Simulation summary

HfTaN2 (space group P-3m1), (10-10) surface, 7.7 Å film by HSE12s (remark: doubtful: it includes the strain energy of another functional's geometry) => surface energy σ 1.80 J/m²
MgInSnBi (space group P4mm) by r²SCAN (remark: doubtful) => average vF 9.116 10⁵ m/s
Cu3NiCo3 (space group #160) by r²SCAN => heat of formation 0.07 eV/atom
AlBP2 (space group #31) by HSE => volume 15.6 Å^3/atom
In4PAs3 (space group #8), (010) surface plane, 8.5 Å film by GGA-PBEsol => ionization potential 5.00 eV
Sn2CuNi (space group #164), (11-20) surface plane, 8.0 Å film by DFT-LDA => E_vac − EF 4.78 eV
rutile PbO2, Br-on-O substitution (Br_{O}), 1 in 16 by HSE (remark: doubtful: it includes the strain energy of another functional's geometry) => substitutional energy 1.71 eV
Ga2Cs2As2O (space group #12), (110) surface plane, 7.6 Å film by HSE => computed lowest direct band-gap energy E_dir 2.055 eV
CdRb2F4 (space group #139), (001) surface plane, 6.9 Å film by HSE => computed band gap Eg 5.71 eV
TlGeF2Br (space group #11) by HSE => computed lowest direct band-gap energy E_dir 3.561 eV
CoMg3Ca4S8 (space group #42) by PBEsol+DMFT => largest persistent d-electron local moment in the paramagnet 2.790 Bohr magnetons, instantaneous d-shell moment (maximum over sites) 2.835 Bohr magnetons
MnCu2Ga (space group Fm-3m), (110) surface, 6.2 Å film by BEEF-vdW => net magnetic moment μ 0.96 μ_B/atom
ZnMgSe2 (space group #8), neutral vacant Zn site (Va_{Zn}) (site 3 of 3), 24-atom cell by DFT-LDA (remark: doubtful: the moment doesn't fit the electron count, so bands are partly filled on this k-mesh) => total spin magnetic moment of the cell 1.615 Bohr magnetons, max. atomic spin moment ms 0.415 Bohr magnetons
Pt2GeSi (space group #26), neutral vacant Pt site (Va_{Pt}) (site 2 of 4), 32-atom cell by optPBE-vdW => DOS within ~0.4 eV of EF 0.275 states/eV per atom
In8Bi7P (space group Imm2) by PET-OMat-S (machine-learned potential) => heat of formation 0.07 eV/atom
ZnLiRbO2 (space group #12) by MACE-MPA-0 (machine-learned potential) => G_Hill 18.36 GPa, modulus of elasticity (Hill average) 48.83 GPa, Voigt-Reuss-Hill Poisson ratio ν_VRH 0.330